Calculated properties

- OH-terminated amorphous HfO2 (6.7 OH nm⁻²), B atom (bonded to 3 H, and to O of the surface) of intact adsorbed BH3, adsorbed at a surface density of 0.84 × 10¹⁴ per cm²: r2SCAN ΔSCF on r2SCAN+rVV10 geometries (remark: its lab check passed, but had no case like this; one small patch, and a learned potential made the glass) B 1s binding energy (referenced to the vacuum level of the adsorbate-free surface, calibrated to one measured line) 194.01 eV